[DFT-HSE06] In5AlB2N8 [P3m1], at 3 GPa: theoretical band gap E_g = 0.85 eV